Q: What does PET-OMAD-S (machine-learned potential) give for KNaBr2 (#123)?
A: The NaBr–KBr mixing energy (Fm-3m endmembers as reference) is 34.80 meV atom⁻¹.